Calculated properties

Ag2ZnSiO4 (Pc), (010) surface
functional: the study of adsorption in HSE06 (starting from r2SCAN's structures)
energy of adsorption of H2O from the Heyd–Scuseria–Ernzerhof (HSE06) functional: -0.60 eV
energy of adsorption of NH3 from the Heyd–Scuseria–Ernzerhof (HSE06) functional: -0.83 eV
H2O adsorption energy minus NH3 adsorption energy with the HSE06 hybrid functional: 0.22 eV

(0001) hexagonal Gd2O3 surface
functional: the study of adsorption in HSE06 (starting from r2SCAN's structures)
energy of adsorption of H2O from the Heyd–Scuseria–Ernzerhof (HSE06) functional: -0.51 eV
energy of adsorption of NH3 from the Heyd–Scuseria–Ernzerhof (HSE06) functional: -0.55 eV
H2O adsorption energy minus NH3 adsorption energy with the HSE06 hybrid functional: 0.04 eV

GdMnO3 (Pnma), (100) surface
functional: the study of adsorption in HSE06 (starting from r2SCAN's structures)
energy of adsorption of H2O from the Heyd–Scuseria–Ernzerhof (HSE06) functional: -0.94 eV
energy of adsorption of NH3 from the Heyd–Scuseria–Ernzerhof (HSE06) functional: -0.95 eV
H2O adsorption energy minus NH3 adsorption energy with the HSE06 hybrid functional: 0.00 eV

(010) M'-TaLuO4 surface (P2/c, no. 13)
functional: the study of adsorption in HSE06 (starting from r2SCAN's structures)
energy of adsorption of H2O from the Heyd–Scuseria–Ernzerhof (HSE06) functional: -0.84 eV
energy of adsorption of NH3 from the Heyd–Scuseria–Ernzerhof (HSE06) functional: -0.83 eV
H2O adsorption energy minus NH3 adsorption energy with the HSE06 hybrid functional: -0.01 eV